Calculated properties

Task: estimate the ωB97X-D3(BJ) result for the reactant complex of the gas-phase reaction HfCp2Cl2 + Si(NH2)4 → Hf(NH2)CpCl2 + Si(NH2)3(cyclo[CHCHCHCHCH]) (singlet; second reactant: a molecular model of an amino group; surface modeled: silicon nitride).
Answer: S − S(separated reactants) at 298 K and 1 bar -183.1 J/(mol K) and net charge of the first reactant fragment from Hirshfeld population analysis -0.12 e

Q: What does RPBE//r2SCAN+rVV10 give for the reaction CoCp(CO)2 → Co(C5H5)(CO)* + CO (neutral ligand's displacement) on hydroxylated monoclinic HfO2(-111), with 2.3 terminal OH and 2.3 bridging OH per nm² (1.31 nm² cell) (remark: not checked against measurements)?
A: The pre-reaction adsorption energy, negative when bound is 0.47 eV, the reaction energy with both reactants and products at infinite separation is 1.73 eV, the reaction energy from separated reactants to separated products, best site found is 1.79 eV, the E_rxn with the gaseous product still adsorbed, relative to the separated reactants is 1.66 eV and the product desorption energy is 0.07 eV.

Task: estimate the r2SCAN+rVV10 result for a gain peak (mostly the rock of CH3 bonded to N; the highest in wavenumber of 3 such) in the infrared difference spectrum (after less before, reacting groups only, field normal to the surface, 20 cm-1 line width) of the step Ti(NMe2)4 → Ti(NMe2)3* + NMe2* on Ru(0001), with a quarter layer of O in hcp hollows (2×2) (1.0 nm² cell) (remark: such values missed their lab check in r2SCAN+rVV10; the product may have lower forms).
Answer: harmonic vibrational frequency 1262 cm⁻¹

Task: estimate the HSE06 result for the La-Ga pair (La(Zr)–Ga(Zr)) in monoclinic zirconium dioxide (charge -1, spin 1/2, about C1 symmetry, nucleus: Zr with 7 O at 2.07 to 2.22 Å, 2.18 Å from the atom with the most spin) (remark: this charge is never the stable one; the isotropic part is numerically unsure by about 3 MHz; the isotropic part lacks core polarization).
Answer: ⁹¹Zr Fermi contact term A_iso 6.02 MHz

Q: What does PBEsol give for the band of the O-H stretch of OH bonded to Hf (the lower in wavenumber of 2 such; one mode per cell) at the reacting site after the step O-HfCl2(OH)* + H2O → O-HfCl(OH)2* + HCl (earlier: HfCl4 binds at O-H and loses Cl as HCl, then H2O replaces the grafted group's Cl with OH, releasing HCl) on α-cristobalite SiO2(101) with 4.9 single silanols per nm² (1.6 nm² cell) (remark: not checked against measurements; the product may have lower forms; rough, from few k-points)?
A: The integrated IR absorption intensity per cell, summed over both in-plane polarisations is 69 km/mol.

Q: What does r2SCAN+rVV10 give for a Cl atom (in BCl2; bonded to B; accepting an H bond from O; one of 2 alike) of the adsorbed product of the step O-H* + BCl3 → O-BCl2* + HCl on wurtzite ZnO(10-10) hydroxylated to 3.0 terminal and 3.0 bridging OH plus 3.0 adsorbed H2O per nm² (coverage 0.75 × 10¹⁴ cm⁻²) (remark: the product may have lower forms)?
A: The Cl-B bond distance is 1.90 Å, the H-to-acceptor distance in the hydrogen bond received from oxygen is 2.40 Å and the vertical offset Δz from the highest non-H atom of the pre-adsorption surface is 0.9 Å.

Task: estimate the transition-state theory on RPBE with r2SCAN+rVV10's prefactor result for an isolated Al adatom on Ir(111) under 3% biaxial compressive strain (remark: not checked against measurements).
Answer: adatom hop rate per path along the easy diffusion direction at 25 °C 1.1e+10 s⁻¹, adatom hop rate per path along the easy diffusion direction at 100 °C 3.5e+10 s⁻¹ and adatom hop rate per path along the easy diffusion direction at 250 °C 1.4e+11 s⁻¹

Q: What does r2SCAN molecular dynamics give for the recoil ejection of AlF2 from the surface of AlN(0001) surface with F at three-quarter coverage with respect to the top Al layer (18.94 eV recoil along the outward surface normal applied to AlF2 as a unit, bridging ligands included, 3 Al-N and 2 F-Al surface bonds, Al 1.69 Å beneath the topmost atom, 1.00 nm² supercell, T = 0 K, single MD trajectory)?
A: The largest force drawing AlF2 back toward the surface is 8.48 eV/Å, the AlF2 rise at max. force is 0.710 Å, the angle between the AlF2 velocity and the surface normal at the moment of escape is 14 °, the lateral kinetic energy of AlF2 as it clears the surface is 0.09 eV, the rovibrational kinetic energy of AlF2 as it clears the surface is 1.51 eV and the substrate kinetic energy as AlF2 escapes from the surface is 2.01 eV.

Q: What does HSE06 give for a Ga vacancy near the interface of SiO2 on GaN(1-100) (3.4 Å into the GaN from interface 2, at a site bonded to 4 N) (remark: one site in one model)?
A: The total spin magnetic moment (q = 0) is 3 Bohr magnetons, the minimum nitrogen–nitrogen separation across the vacancy in the 0 charge state is 3.39 Å and the peak single-atom spin from Hirshfeld population analysis, on N, in the 0 charge state is 0.73 Bohr magnetons.

Task: estimate the r2SCAN+rVV10 result for a ferroelectric Pca2_1 Hf0.5Zr0.5O2(001) film sandwiched between W(110) electrodes under short-circuit conditions (8 cation planes thick, ordered alloy, bcc W strained to fit the film, abrupt single-domain model, polarization counted from cubic fluorite, with Sr in place of all the outermost cations and 1 O removed for each outermost cation at its top interface, polarized away from the top interface, at the interface that the polarization points away from) (remark: not checked against measurements; the film reconstructed here).
Answer: distance along the interface normal from the film's last cations to the 1st electrode layer 3.12 Å, first-layer buckling of the electrode 0.46 Å and areal Bader charge density of the nearer half of the electrode 1.67 e/nm²

Task: estimate the HSE06 on r2SCAN geometries result for the O atom (of those within 4 Å) whose 1s level changes most at an O vacancy (charge +2) in amorphous In-Ga-Zn oxide (In:Ga:Zn = 1:4:1) (remark: such values missed their lab check; a learned potential made the glass; most sites include a lasting rearrangement of the glass).
Answer: ¹⁷O C_Q magnitude (mean of 34 sites) 4.96 MHz, smallest absolute ¹⁷O quadrupole coupling constant C_Q among 34 sites 2.17 MHz, maximum absolute nuclear quadrupole coupling constant C_Q of oxygen-17 among 34 sites 7.67 MHz, 1σ width of the distribution of oxygen-17 quadrupolar coupling (C_Q) magnitudes over 34 sites 1.36 MHz, mean magnitude of the ¹⁷O quadrupolar coupling constant C_Q over the 4 sites coordinated by 2 Ga and 1 Zn 5.59 MHz and average of abs(C_Q) for oxygen-17 over the 11 sites where it is bound to 3 Ga 5.66 MHz

Q: What does PBEsol + Landauer transport give for the L12 Al3Sc Σ5 (310)[001] symmetric tilt boundary with Ni replacing Sc (1.89 solutes per nm² of boundary) (remark: the same calculation in r2SCAN missed its lab check on pure metals' clean boundaries; may not be converged)?
A: The added area-specific resistance vs. the undoped boundary is 0.39 fΩ m², the specific resistance is 2.15 fΩ m², the mean electron reflectivity is 55.6 % and the Landauer conductance per unit area is 0.2581 ×10¹⁵ S/m².

Task: estimate the rev-vdW-DF2 with HSE06 band edges result for a Sc dopant on a Sb site (Sc(Sb)) in BiSbTe3 (P2/m) (ordered alloy, elemental reference states for all atomic chemical potentials) (remark: an unsure finite-size correction; not checked against measurements).
Answer: defect formation energy with E_F halfway between the VBM and CBM -2.61 eV and stable charge state q at midgap E_F 0.00 e

Task: estimate the BEEF-vdW on rev-vdW-DF2 geometries result for an ordered monolayer of the thiol C6H6S (R-SH → RS* + H*, R = phenyl, H* on a surface anion) on uncovered (110) surface of SnO2 with the rutile structure (surface density 4.66 molecules per nm², 2 in each cell) (remark: not checked against measurements; sensitive to the slab's thickness).
Answer: SAM formation energy per molecule vs the unfunctionalized surface and gas-phase precursor (negative if exothermic) -0.96 eV

Task: estimate the harmonic transition-state theory on rev-vdW-DF2 result for the dissociation of adsorbed HCOOH into adsorbed CHOH and O on PF3-precovered Rh(111) (3.0 PF3 per nm²) (in-plane cell area 1.01 nm²) (remark: this method missed its lab check on clean surfaces' barriers; the barrier may be too high, as the path starts above the reactants' lowest state).
Answer: log10 of the forward rate coefficient in s⁻¹ at 200 °C 1.4, log10 of the forward rate coefficient in s⁻¹ at 300 °C 3.3 and log10 of the forward rate coefficient in s⁻¹ at 400 °C 4.6

Q: What does rev-vdW-DF2 give for Ti(CH3NCH2)(N(CH3)2)2Cp adsorbed on Si/Ti-terminated C54-TiSi2(131) (axes a < b < c) (remark: this method missed its lab check; a bond is so stretched that an adsorbate may be little more than its pieces)?
A: The ΔE_form (ref. Ti(s), CH4(g), NH3(g), H2(g)) is 7.07 eV.